We ran PBE+U on NaAlCrF6 (Pc) and found that its mean atomic volume is 12.4 Å^3/atom.